Relaxed structures from a DFT study of Fe on Al's site at the threading mixed (a+c) dislocation in AlN (P63mc)

They can include metastable forms and reference structures, such as a clean host or a free molecule. Learned potentials proposed many of the starting structures, and made any amorphous part.

The defect in the dipole's cell (Al335FeN336, charge -2, net moment 3 μB), relaxed in r2SCAN:
672
Lattice="18.421 -18.8895 1.8583 18.7425 18.8895 -2.6399 0 0 9.9566" pbc="T T T"
N 16.728 11.738 -1.461
N 22.9 11.656 -1.537
Al 27.494 7.229 -1.396
N 19.841 11.699 -1.415
Al 25.942 9.85 -1.259
N 21.571 14.377 -1.265
N 15.391 14.488 -1.278
Al 13.51 9.953 -1.16
N 18.499 14.424 -1.218
Al 24.438 7.207 -1.076
Al 26.072 4.576 -1.044
Al 15.114 7.211 -1
Al 22.877 9.872 -0.993
Al 24.464 12.518 -1.009
N 20.395 17.1 -0.956
Al 18.26 7.219 -0.883
Al 21.368 7.204 -0.908
Al 16.658 9.927 -0.936
Al 19.787 9.899 -0.885
Al 15.157 12.659 -0.908
N 17.313 17.161 -0.935
Al 27.878 2.022 -0.788
Al 16.835 4.52 -0.799
Al 19.958 4.521 -0.772
Al 23.037 4.52 -0.846
Al 18.302 12.606 -0.778
Al 21.408 12.571 -0.81
Al 31.377 1.285 -0.697
Al 24.84 1.846 -0.691
Al 34.492 1.007 -0.626
Al 18.679 1.822 -0.583
Al 21.766 1.819 -0.614
Al 16.968 15.332 -0.556
Al 20.076 15.285 -0.555
Al 26.675 -0.819 -0.438
N 31.885 4.688 -0.27
Al 18.897 18.009 -0.254
Al 9.44 0.453 -0.07
Al 33.419 3.713 -0.079
Al 28.763 -3.505 0.012
N 7.093 4.408 -0.015
Al 6.55 0.775 0.06
Al 3.492 0.865 0.072
N 30.579 -4.253 0.209
Al 13.181 -3.683 0.243
N 8.833 7.085 0.296
Al 5.429 3.534 0.392
N 29.005 4.623 0.353
N 10.401 9.885 0.432
Al 30.424 -6.127 0.516
N 10.378 4.263 0.483
N 27.45 7.241 0.484
N 8.725 -4.671 0.645
Al 8.62 3.434 0.603
N 11.968 7.108 0.648
N 25.904 9.876 0.626
Al 11.772 -6.378 0.721
Al 7.195 6.205 0.698
N 7.178 -7.28 0.803
Al 30.578 3.82 0.763
N 26.059 4.557 0.837
N 24.419 7.21 0.811
N 13.53 9.929 0.758
N 32.656 -1.543 0.941
Al 29.03 6.38 0.907
N 15.131 7.19 0.913
N 22.855 9.888 0.9
N 24.418 12.557 0.879
Al 10.26 -9.027 0.99
Al 10.278 -3.881 1.014
Al 32.215 -3.433 1.036
N 13.678 4.409 0.963
N 23.044 4.51 1.046
Al 10.366 6.127 1.04
N 18.271 7.212 1.021
N 21.367 7.203 0.987
N 16.668 9.93 0.973
N 19.783 9.907 1.015
N 15.155 12.671 1
N 27.918 1.95 1.097
N 16.855 4.496 1.109
N 19.973 4.509 1.128
Al 27.478 8.997 1.053
N 18.29 12.624 1.125
N 21.378 12.597 1.086
Al 8.748 -6.421 1.215
N 5.829 -4.58 1.178
N 31.378 1.448 1.2
N 24.855 1.827 1.207
Al 11.939 8.979 1.186
N 29.561 -0.55 1.306
N 34.49 1.049 1.28
N 12.498 1.611 1.33
N 15.603 1.764 1.313
N 18.697 1.803 1.319
N 21.781 1.805 1.287
Al 25.988 6.341 1.315
N 20.026 15.322 1.344
N 16.919 15.363 1.344
Al 27.635 3.739 1.395
Al 13.557 6.264 1.416
Al 24.411 8.982 1.379
Al 13.505 11.786 1.358
N 7.795 -1.973 1.506
N 20.516 -0.905 1.52
N 23.593 -0.898 1.49
N 26.65 -0.834 1.455
Al 12.158 3.444 1.54
Al 22.93 6.306 1.546
Al 15.074 9.031 1.461
N 4.729 -1.839 1.616
N 11.316 -1.335 1.636
N 14.348 -0.995 1.638
N 17.434 -0.916 1.566
Al 34.257 -0.796 1.64
Al 24.617 3.631 1.633
Al 16.713 6.321 1.598
Al 19.838 6.316 1.636
Al 18.217 9.022 1.589
Al 21.331 8.992 1.561
Al 16.68 11.742 1.616
Al 22.91 11.652 1.552
N 18.853 18.052 1.644
N 22.323 -14.391 1.715
N 19.211 -14.336 1.735
Al 7.387 -3.754 1.74
N 19.236 -3.612 1.748
N 22.327 -3.618 1.711
N 25.442 -3.596 1.74
Al 31.317 -0.527 1.749
Al 15.32 3.587 1.716
Al 21.549 3.613 1.746
Al 19.824 11.693 1.664
Al 15.217 14.485 1.719
N 9.412 0.483 1.794
Al 26.457 0.985 1.848
Al 18.45 3.617 1.773
N 33.395 3.794 1.793
Al 18.437 14.399 1.85
Al 21.542 14.357 1.817
N 16.161 -14.261 1.898
N 20.933 -11.687 1.875
N 24.077 -11.742 1.927
N 22.546 -9.024 1.927
N 20.934 -6.318 1.868
N 24.056 -6.328 1.891
N 16.172 -3.632 1.867
N 28.591 -3.481 1.91
Al 23.367 0.915 1.918
Al 29.533 1.315 1.874
Al 18.835 -17.977 1.96
N 17.839 -11.641 1.982
N 19.431 -8.991 1.961
N 25.689 -9.04 2.039
N 17.842 -6.306 1.963
N 27.208 -6.284 2.047
Al 4.397 -3.648 1.994
N 6.558 0.813 1.95
Al 14.125 0.837 2.011
N 3.51 0.894 1.971
Al 17.195 0.901 1.988
Al 20.279 0.908 1.965
Al 33.019 2.013 2.032
N 16.346 -8.976 2.14
N 13.154 -3.759 2.11
Al 28.27 -1.657 2.124
Al 17.266 17.12 2.135
Al 20.355 17.073 2.117
Al 20.731 -15.299 2.222
N 14.781 -6.34 2.194
Al 19.016 -1.801 2.202
Al 22.099 -1.802 2.163
Al 25.189 -1.773 2.151
Al 11.172 0.524 2.179
Al 17.666 -15.255 2.307
N 14.775 -11.602 2.264
Al 15.945 -1.822 2.284
Al 9.482 -1.48 2.337
Al 6.34 -1.022 2.287
Al 3.238 -0.928 2.348
N 5.449 3.566 2.299
Al 22.474 -12.619 2.426
N 30.408 -6.242 2.404
Al 20.81 -4.506 2.366
Al 23.923 -4.5 2.368
Al 12.898 -1.969 2.401
Al 19.376 -12.581 2.458
Al 20.986 -9.903 2.511
Al 24.107 -9.931 2.547
N 13.272 -8.973 2.463
Al 19.407 -7.198 2.524
Al 22.508 -7.212 2.482
Al 17.74 -4.504 2.453
Al 27.075 -4.426 2.474
N 8.63 3.431 2.492
N 30.433 3.738 2.537
Al 17.904 -9.878 2.626
Al 25.65 -7.199 2.574
N 11.72 -6.346 2.6
N 7.218 6.215 2.607
Al 16.322 -12.534 2.655
N 11.732 -11.599 2.687
Al 27.248 -9.952 2.735
Al 16.349 -7.201 2.7
Al 14.721 -4.551 2.66
Al 8.188 1.593 2.652
Al 5.105 1.738 2.662
Al 2.02 1.798 2.67
Al 28.803 -7.139 2.832
N 10.151 -3.667 2.784
Al 31.969 4.621 2.839
N 28.964 6.361 2.788
N 8.839 8.909 2.793
Al 14.845 -9.855 2.894
N 10.21 -8.999 2.871
Al 30.336 -4.344 2.872
N 27.429 8.978 2.937
Al 13.301 -7.212 3.023
N 32.157 -3.426 2.963
Al 7.095 4.372 3.049
N 10.42 6.119 2.963
Al 13.302 -12.487 3.062
N 8.694 -6.366 3.094
Al 11.709 -4.559 3.115
N 11.974 8.956 3.103
N 25.932 6.315 3.201
Al 11.793 -9.861 3.282
N 27.531 3.679 3.26
N 13.588 6.242 3.326
N 24.374 8.968 3.268
N 13.546 11.805 3.266
N 12.144 3.447 3.434
N 22.889 6.285 3.441
Al 8.804 7.084 3.358
N 15.097 9.025 3.37
N 22.897 11.657 3.442
Al 10.267 -7.254 3.464
N 34.211 -0.771 3.527
N 24.549 3.597 3.525
Al 29.109 4.608 3.476
N 16.712 6.304 3.503
N 19.815 6.299 3.536
N 18.219 9.021 3.492
N 21.314 8.986 3.457
Al 10.368 9.905 3.507
N 16.702 11.766 3.524
N 7.288 -3.67 3.606
N 31.296 -0.526 3.617
N 15.3 3.563 3.623
N 21.499 3.584 3.646
Al 10.425 4.303 3.57
Al 27.495 7.227 3.582
N 19.832 11.704 3.564
N 26.402 0.956 3.749
N 18.416 3.591 3.676
Al 11.952 7.138 3.71
Al 25.942 9.85 3.719
N 21.565 14.378 3.711
N 15.306 14.566 3.666
Al 8.84 -4.63 3.763
N 23.31 0.882 3.82
N 29.5 1.296 3.757
Al 13.494 9.974 3.822
N 18.481 14.43 3.753
N 18.85 -17.946 3.862
Al 7.223 -7.265 3.9
N 4.331 -3.603 3.885
N 14.098 0.8 3.907
N 17.157 0.866 3.887
N 20.23 0.875 3.866
N 33.011 2.05 3.908
Al 26.071 4.576 3.933
Al 24.437 7.207 3.903
N 28.214 -1.676 4.014
Al 32.593 -1.715 3.992
Al 13.656 4.46 4.024
Al 15.11 7.219 3.977
Al 16.646 9.943 4.04
Al 22.875 9.873 3.986
Al 24.463 12.518 3.969
N 20.391 17.103 4.019
N 17.308 17.175 4.04
N 20.747 -15.273 4.124
N 18.967 -1.834 4.101
N 22.046 -1.833 4.064
N 25.133 -1.802 4.053
N 11.154 0.552 4.055
Al 23.036 4.521 4.132
Al 18.256 7.225 4.094
Al 21.367 7.206 4.07
Al 19.783 9.903 4.093
Al 15.116 12.71 4.061
N 17.671 -15.223 4.202
N 15.901 -1.862 4.18
N 9.425 -1.38 4.239
N 6.285 -0.969 4.19
N 3.187 -0.881 4.248
Al 27.876 2.018 4.185
Al 16.833 4.523 4.179
Al 19.956 4.523 4.206
Al 18.294 12.613 4.201
Al 21.404 12.572 4.167
N 22.483 -12.6 4.328
Al 5.836 -4.602 4.275
N 17.69 -4.533 4.346
N 20.764 -4.531 4.265
N 23.868 -4.527 4.272
N 12.878 -2.024 4.28
Al 34.461 0.971 4.337
Al 31.367 1.253 4.271
Al 24.834 1.849 4.286
N 19.374 -12.562 4.354
N 20.974 -9.898 4.411
N 19.375 -7.209 4.419
N 22.484 -7.226 4.385
N 26.982 -4.474 4.366
Al 29.558 -0.524 4.412
Al 12.5 1.681 4.4
Al 15.588 1.798 4.388
Al 18.677 1.823 4.395
Al 21.762 1.82 4.365
Al 16.965 15.349 4.413
Al 20.072 15.287 4.42
N 16.307 -12.508 4.541
N 17.88 -9.871 4.518
N 24.107 -9.935 4.454
N 25.63 -7.227 4.483
N 14.656 -4.587 4.544
Al 26.639 -0.809 4.544
N 8.137 1.653 4.543
Al 17.358 -17.037 4.588
N 16.302 -7.214 4.588
Al 7.74 -2.047 4.604
Al 17.419 -0.891 4.644
Al 20.498 -0.888 4.598
Al 23.577 -0.881 4.571
N 1.978 1.841 4.57
N 5.065 1.785 4.562
N 28.783 -7.2 4.739
N 30.054 -4.454 4.665
Al 4.692 -1.871 4.693
Al 11.287 -1.214 4.731
Al 14.336 -0.95 4.714
N 31.881 4.673 4.705
Al 18.899 18.013 4.725
Al 19.244 -14.374 4.818
Al 22.342 -14.42 4.79
N 14.807 -9.857 4.779
Al 19.225 -3.595 4.828
Al 22.307 -3.602 4.789
Al 25.408 -3.576 4.83
N 13.262 -12.487 4.939
N 13.243 -7.237 4.907
Al 20.931 -6.305 4.945
Al 9.438 0.453 4.909
Al 33.416 3.697 4.895
Al 16.215 -14.309 4.991
Al 24.074 -11.751 4.996
Al 20.948 -11.701 4.953
Al 19.444 -8.99 5.042
Al 22.545 -9.019 5.002
Al 17.85 -6.294 5.047
Al 24.043 -6.308 4.963
N 11.624 -4.638 4.984
Al 16.172 -3.606 4.952
Al 28.536 -3.499 4.952
Al 6.547 0.775 5.038
N 7.093 4.408 4.965
Al 17.874 -11.659 5.068
Al 25.675 -9.03 5.106
Al 27.181 -6.247 5.109
Al 3.486 0.864 5.05
N 11.745 -9.878 5.163
Al 16.375 -8.976 5.23
Al 13.18 -3.683 5.221
N 10.209 -7.283 5.343
Al 14.802 -6.322 5.288
N 29.022 4.608 5.337
N 8.834 7.087 5.276
Al 14.832 -11.626 5.359
Al 5.428 3.534 5.37
N 10.398 9.893 5.423
Al 30.305 -6.096 5.475
N 10.379 4.264 5.462
N 27.455 7.236 5.462
Al 13.316 -8.989 5.557
N 8.723 -4.672 5.624
Al 8.62 3.436 5.582
N 11.969 7.112 5.627
N 25.907 9.874 5.604
Al 11.771 -6.378 5.7
Al 7.196 6.206 5.677
N 13.535 9.941 5.735
Al 11.792 -11.63 5.786
N 7.176 -7.28 5.781
Al 30.592 3.774 5.752
N 26.059 4.559 5.814
N 24.42 7.21 5.79
N 32.652 -1.531 5.913
N 13.678 4.41 5.941
Al 29.036 6.37 5.883
N 15.131 7.193 5.89
N 16.669 9.933 5.948
N 22.857 9.887 5.878
N 24.421 12.555 5.857
Al 10.261 -9.027 5.969
Al 10.277 -3.881 5.992
N 23.043 4.511 6.025
Al 10.367 6.13 6.018
N 18.271 7.213 5.998
N 21.368 7.203 5.965
Al 27.481 8.993 6.031
N 19.785 9.906 5.993
N 15.177 12.713 5.972
N 27.914 1.954 6.071
N 16.854 4.497 6.086
N 19.972 4.509 6.106
N 18.301 12.627 6.105
N 21.383 12.596 6.064
Al 8.748 -6.421 6.194
N 5.826 -4.579 6.156
N 34.479 1.064 6.245
N 31.36 1.493 6.161
N 24.851 1.832 6.185
Al 11.944 8.988 6.16
N 29.548 -0.521 6.288
N 12.498 1.611 6.308
N 15.602 1.764 6.292
N 18.696 1.803 6.297
N 21.779 1.805 6.265
Al 25.99 6.341 6.293
Al 13.507 11.818 6.309
N 20.054 15.325 6.319
N 17.003 15.38 6.318
Al 32.335 -3.325 6.396
N 26.635 -0.815 6.436
Al 27.635 3.74 6.369
Al 13.558 6.266 6.393
Al 15.075 9.035 6.436
Al 24.413 8.981 6.358
N 17.316 -16.996 6.484
N 7.795 -1.973 6.484
N 17.432 -0.916 6.545
N 20.513 -0.905 6.499
N 23.588 -0.897 6.47
Al 12.158 3.445 6.518
Al 22.93 6.306 6.524
Al 21.333 8.991 6.539
Al 22.914 11.65 6.53
N 4.727 -1.838 6.594
N 11.316 -1.335 6.615
N 14.348 -0.995 6.616
Al 34.265 -0.772 6.615
Al 24.617 3.634 6.612
Al 16.713 6.321 6.575
Al 19.838 6.316 6.613
Al 18.218 9.022 6.566
Al 16.687 11.743 6.585
Al 19.83 11.689 6.642
N 18.881 18.061 6.623
N 22.321 -14.392 6.694
N 19.206 -14.34 6.714
Al 7.386 -3.754 6.717
N 19.233 -3.613 6.727
N 22.318 -3.619 6.693
N 25.418 -3.595 6.734
Al 31.302 -0.524 6.722
Al 15.32 3.588 6.694
Al 21.549 3.613 6.725
N 20.932 -6.319 6.846
N 16.17 -3.633 6.845
N 28.484 -3.418 6.794
N 9.412 0.483 6.772
Al 26.453 0.994 6.829
Al 18.449 3.618 6.751
N 33.393 3.801 6.77
Al 18.485 14.399 6.834
Al 21.559 14.355 6.796
Al 15.375 14.49 6.788
Al 18.823 -17.983 6.937
N 16.156 -14.269 6.875
N 20.931 -11.689 6.853
N 24.077 -11.742 6.906
N 19.429 -8.992 6.939
N 22.545 -9.025 6.906
N 17.841 -6.307 6.942
N 24.051 -6.328 6.869
N 6.557 0.813 6.928
N 3.508 0.895 6.949
Al 20.278 0.907 6.944
Al 23.366 0.915 6.897
Al 29.525 1.327 6.858
N 17.837 -11.644 6.96
N 25.689 -9.037 7.018
N 27.201 -6.269 7.024
Al 4.395 -3.648 6.971
Al 14.125 0.837 6.989
Al 17.194 0.901 6.966
Al 33.015 2.022 7.016
N 16.345 -8.978 7.119
N 13.154 -3.759 7.088
Al 22.098 -1.802 7.143
Al 25.191 -1.771 7.132
Al 28.269 -1.647 7.095
Al 17.304 17.134 7.117
Al 20.373 17.073 7.098
Al 20.728 -15.301 7.2
N 14.773 -11.607 7.243
N 14.78 -6.341 7.172
Al 19.015 -1.801 7.181
Al 11.172 0.524 7.157
Al 17.66 -15.264 7.283
Al 20.807 -4.508 7.346
Al 15.945 -1.822 7.263
Al 9.482 -1.48 7.315
Al 6.34 -1.021 7.265
Al 3.238 -0.927 7.325
N 5.45 3.568 7.277
Al 19.374 -12.584 7.436
Al 22.474 -12.619 7.404
N 13.272 -8.975 7.441
N 30.396 -6.218 7.385
Al 17.739 -4.505 7.432
Al 23.918 -4.502 7.352
Al 12.897 -1.969 7.379
Al 20.985 -9.904 7.489
Al 24.107 -9.93 7.525
Al 19.406 -7.2 7.502
Al 22.507 -7.213 7.46
Al 25.653 -7.192 7.547
Al 27.106 -4.408 7.456
N 8.63 3.433 7.47
N 30.435 3.743 7.532
Al 16.32 -12.54 7.633
Al 17.903 -9.88 7.604
N 11.721 -6.347 7.578
Al 14.72 -4.552 7.639
Al 8.187 1.594 7.63
Al 5.105 1.74 7.64
Al 2.019 1.8 7.648
N 7.221 6.22 7.586
N 11.734 -11.603 7.664
Al 27.248 -9.947 7.717
Al 16.348 -7.203 7.678
N 10.212 -9.001 7.849
Al 28.813 -7.109 7.8
N 10.152 -3.668 7.762
Al 31.968 4.63 7.819
N 28.963 6.364 7.764
Al 14.844 -9.859 7.872
Fe 30.556 -4.179 7.867
N 10.421 6.122 7.94
N 27.429 8.978 7.915
Al 13.3 -12.499 8.038
Al 13.301 -7.213 8.001
Al 7.096 4.375 8.027
N 8.695 -6.368 8.072
Al 11.709 -4.56 8.093
N 11.982 8.957 8.078
N 32.451 -3.244 8.238
N 27.529 3.678 8.235
N 25.932 6.315 8.18
N 24.375 8.968 8.247
N 13.595 11.771 8.23
Al 11.794 -9.865 8.26
N 13.588 6.241 8.304
Al 8.809 7.092 8.336
N 15.108 9.013 8.348
Al 10.268 -7.256 8.442
N 12.144 3.448 8.411
Al 29.102 4.615 8.449
N 22.891 6.284 8.419
N 21.318 8.984 8.435
N 34.288 -0.701 8.505
N 24.551 3.596 8.505
Al 10.425 4.304 8.547
N 16.715 6.3 8.481
N 19.818 6.296 8.514
N 18.227 9.011 8.469
Al 10.389 9.924 8.477
N 7.292 -3.67 8.583
N 31.334 -0.475 8.582
N 15.301 3.562 8.602
N 21.501 3.582 8.624
Al 8.843 -4.632 8.74
N 26.413 0.954 8.732
N 29.507 1.312 8.745
N 18.417 3.59 8.655
Al 11.952 7.138 8.687
N 18.846 -17.942 8.84
N 20.234 0.874 8.845
N 23.316 0.88 8.799
Al 7.226 -7.267 8.878
N 4.342 -3.603 8.862
N 14.099 0.8 8.885
N 17.159 0.866 8.866
N 33.025 2.071 8.898
N 22.059 -1.834 9.044
N 25.162 -1.803 9.036
N 28.271 -1.685 9.004
Al 32.698 -1.568 9.018
N 11.155 0.552 9.033
Al 13.656 4.46 9.003
N 20.747 -15.271 9.102
N 18.973 -1.834 9.08
N 17.67 -15.22 9.177
N 20.779 -4.53 9.245
N 15.903 -1.862 9.159
N 9.428 -1.38 9.217
N 6.29 -0.968 9.168
N 3.198 -0.88 9.226
N 19.374 -12.56 9.332
N 22.485 -12.598 9.307
Al 5.843 -4.603 9.253
N 17.696 -4.533 9.325
N 23.913 -4.524 9.258
N 12.879 -2.024 9.258
N 20.976 -9.896 9.389
N 24.113 -9.929 9.433
N 19.379 -7.208 9.398
N 22.493 -7.222 9.364
N 27.136 -4.455 9.382
Al 29.593 -0.509 9.383
Al 12.501 1.681 9.378
Al 15.589 1.797 9.366
N 16.308 -12.506 9.519
N 17.882 -9.869 9.496
N 25.655 -7.214 9.462
N 14.658 -4.587 9.523
Al 23.594 -0.885 9.547
N 8.139 1.653 9.521
N 1.987 1.845 9.548
N 5.069 1.785 9.54
Al 17.355 -17.031 9.563
N 27.272 -9.963 9.633
N 16.304 -7.213 9.567
Al 7.743 -2.048 9.583
Al 17.423 -0.892 9.622
Al 20.506 -0.89 9.576
N 28.847 -7.138 9.725
Al 4.699 -1.872 9.671
Al 11.288 -1.214 9.709
Al 14.338 -0.95 9.692
Al 19.244 -14.372 9.796
Al 22.342 -14.419 9.768
N 14.808 -9.854 9.757
Al 19.233 -3.595 9.806
Al 22.33 -3.602 9.766
Al 25.479 -3.575 9.796
N 13.262 -12.482 9.915
Al 20.949 -11.699 9.932
N 13.244 -7.236 9.885
Al 20.936 -6.304 9.924
Al 24.056 -6.307 9.943
Al 16.175 -3.606 9.931
Al 16.214 -14.306 9.969
Al 17.875 -11.658 10.046
Al 24.076 -11.747 9.975
Al 19.445 -8.988 10.021
Al 22.548 -9.016 9.98
Al 17.853 -6.293 10.025
N 11.625 -4.637 9.962
N 11.746 -9.877 10.142
Al 25.68 -9.023 10.086
Al 27.212 -6.246 10.097
Al 16.376 -8.975 10.208
Al 14.832 -11.624 10.335
N 10.21 -7.283 10.322
Al 14.804 -6.321 10.266
Al 13.316 -8.988 10.535
Al 11.791 -11.629 10.763
N 17.335 -16.978 11.463
